When TlC₂O₂ (C2/m, No. 12) is calculated with DFT-r2SCAN, the volume is 16.3 Å³ per atom.